Within WC, GaBiS4 [Cmmm] is found to have a formation energy of -0.1 eV per atom.
Within r2SCAN, Ba2MnSe4 [Fmmm] (remark: not the ground state) is found to have a formation energy of -1.6 eV per atom.
Within PBEsol, Sc$_{2}$MnCuSn$_{4}$ [Amm2] is found to have a density of states within about 0.2 eV of the Fermi level of 0.540 states/eV per atom, a spin polarisation near the Fermi level of 4.72 % and a largest spin moment on one atom of 2.433 μB.
Within PET-OMat-S (machine-learned potential), V2MoSi2 [P4/mbm] (on the lattice of Ta2MoSi2) is found to have an elastic constant C44 of 69.55 GPa, a Poisson's ratio (Hill average) of 0.242, a longitudinal speed of sound in a polycrystal of 6.004 km/s, a transverse speed of sound in a polycrystal of 3.502 km/s and an elastic Debye temperature of 464.8 K.